DFT results

| Compound | Symmetry | System | Functional | Remark | E_vac − E_CBM [eV] |
|---|---|---|---|---|---|
| Ba2BiLi2Sb | P-6m2 | (11-20)-oriented surface, 12.3 Å film | TASK | - | 1.4 |
| layered perovskite O4Sr2Ti | - | (001)-oriented surface, 12.5 Å film | PBEsol | - | 2.1 |
| ordered In0.5Al0.5P0.5As0.5 | Cm | (010)-oriented surface, 4.1 Å film | sX-LDA | - | 3.8 |
| SrPbSe2 | P4/mmm | (110) surface, 18.4 Å film | r2SCAN | - | 2.9 |
| Cd2ZnS2Te | Imm2 | (100) surface, 6.2 Å film | HSE06 | doubtful: the cells may differ in a second way, such as a distortion that only some of them made, so their differences needn't come from the stated change | 3.6 |
| Cs2HgK2Sb2 | R-3m | (11-20)-oriented surface, 12.2 Å film | HSE06 | - | 1.9 |
| ordered Mg0.4Cd0.6S0.8Se0.2 | Imm2 | (100)-oriented surface, 8.2 Å film | r2SCAN | - | 3.8 |
| SrTcO3 | - | (110) film, about 10 Å thick (on the ordered crystal's own axes) | WC | - | 2.9 |
| Bi2Sr3 | P-3m1 | (11-20)-oriented surface, 11.2 Å film | r2SCAN | - | 2.8 |
| AlGaNSb | Cc | (010)-oriented surface, 11.2 Å film | MS1 | - | 3.8 |
| AgCd2GaSe4 | I-42m | (100)-oriented surface, 6.0 Å film | HISS | - | 4.2 |
| MgYAlGe2 | P3m1 | (11-20) surface, 6.4 Å film | HISS | - | 4.2 |
| SrMg2As2 | P-3m1 | (11-20) surface, 8.8 Å film | HSE06 | - | 2.8 |
| Cu2HfS3 | C2/m | (110)-oriented surface, 10.8 Å film | PBEsol | - | 4.6 |
| As2O2Sr2Zn3 | I4/mmm | (100)-oriented surface, 4.1 Å film | HSE06 | - | 2.3 |
| ReSeTe | - | neutral point defect V_Se (site 1 of 2) in a sheet, 36-atom cell | HSE06 | - | 4.1 |